Simulation summary

## triclinic Na2Ni(SeO4)2·2H2O [P-1]
HSE06 hybrid DFT results
theoretical Eg (direct): 5.35 eV

## K2Os3O5Cl7 [C2/c]
r2SCAN meta-GGA results
volume: 20.6 Å³ per atom

## rhombohedral RuV3Hf2 [R-3m]
r2SCAN meta-GGA results
compression modulus: 186 GPa

## orthorhombic Zr2NpCaO8 [Cmmm]
HSE06 hybrid DFT results
theoretical Eg (direct): 3.66 eV